First-principles data

BaCaO3Zn (Cmcm)
functional: r2SCAN shifted to the HSE06 gap
threshold energy for direct absorption of 1 per micrometer: 4.40 eV
computed energy difference ΔE (absorption onset minus band gap): 0.05 eV
threshold energy for direct absorption of 10 per micrometer: 5.16 eV
direct absorption coefficient at 589 nm: 0.00 per μm
ideal solar cell efficiency for a 0.5 μm thick absorber with direct absorption only: 0.0 %

KBiCu2Cl6 (R-3)
functional: r2SCAN+rVV10 shifted to the HSE06 gap
threshold energy for direct absorption of 1 per micrometer: 3.53 eV
computed energy difference ΔE (absorption onset minus band gap): 0.10 eV
threshold energy for direct absorption of 10 per micrometer: 3.81 eV
direct absorption coefficient at 589 nm: 0.00 per μm
ideal solar cell efficiency for a 0.5 μm thick absorber with direct absorption only: 1.1 %